| compound | space group | system | functional | remark | ω_max(Γ) [cm^-1] |
|---|---|---|---|---|---|
| rhombohedral YNa2CsCl6 | R3 | - | PET-OMAD-S (machine-learned potential) | without LO-TO splitting | 263 |
| rhombohedral InK2CsCl6 | R3 | - | LDA | without LO-TO splitting | 272 |
| rhombohedral Al2SrP2 | R-3m | on the lattice of SrIn2P2 | PET-OMat-S (machine-learned potential) | without LO-TO splitting | 376 |
| monoclinic ZnNaRbO2 | C2/c | on the lattice of KNaZnO2 | SevenNet-0 (machine-learned potential) | without LO-TO splitting | 502 |